Computed values

1. bulk Ge (Fd-3m) containing Sn_Ge defects at a site fraction of 0.781% (3.4×10²⁰ cm⁻³), non-SOC calculation, ordered array of neutral impurities, host at its undoped r2SCAN lattice constants, conduction band edge defined at L: LAK on r2SCAN geometries (remark: not checked against measurements) energy of the conduction valley at Γ relative to the band edge (undoped host) 0.032 eV, change on doping in the energy of the conduction valley at Γ relative to the band edge 0.005 eV, energy of the conduction valley at 0.81 of the way from Γ to X relative to the band edge (undoped host) 0.300 eV, change on doping in the energy of the conduction valley at 0.81 of the way from Γ to X relative to the band edge -0.007 eV
2. bulk Ge (Fd-3m) containing P_Ge defects at a site fraction of 1.56% (6.8×10²⁰ cm⁻³), non-SOC calculation, ordered array of neutral impurities, host at its undoped r2SCAN lattice constants, conduction band edge defined at L: LAK on r2SCAN geometries (remark: not checked against measurements) energy of the conduction valley at Γ relative to the band edge (undoped host) 0.032 eV, change on doping in the energy of the conduction valley at Γ relative to the band edge -0.024 eV, energy of the conduction valley at 0.81 of the way from Γ to X relative to the band edge (undoped host) 0.301 eV, change on doping in the energy of the conduction valley at 0.81 of the way from Γ to X relative to the band edge 0.009 eV
3. Ge (Fd-3m) with Si on 0.781% of the Ge sites (3.4×10²⁰ cm⁻³), periodic array of neutral dopants, at the undoped r2SCAN lattice, no spin-orbit coupling, conduction band edge taken at L: DFT-r2SCAN (remark: not checked against measurements) energy of the conduction valley at Γ relative to the band edge (undoped host) -0.062 eV, change on doping in the energy of the conduction valley at Γ relative to the band edge 0.010 eV, energy of the conduction valley at 0.81 of the way from Γ to X relative to the band edge (undoped host) 0.346 eV, change on doping in the energy of the conduction valley at 0.81 of the way from Γ to X relative to the band edge -0.006 eV
4. bulk Ge (Fd-3m) containing In_Ge defects at a site fraction of 0.781% (3.4×10²⁰ cm⁻³), non-SOC calculation, ordered array of neutral impurities, host at its undoped r2SCAN lattice constants, conduction band edge defined at L: TASK on r2SCAN geometries (remark: not checked against measurements) energy of the conduction valley at Γ relative to the band edge (undoped host) -0.077 eV, change on doping in the energy of the conduction valley at Γ relative to the band edge 0.002 eV, energy of the conduction valley at 0.81 of the way from Γ to X relative to the band edge (undoped host) 0.439 eV, change on doping in the energy of the conduction valley at 0.81 of the way from Γ to X relative to the band edge -0.004 eV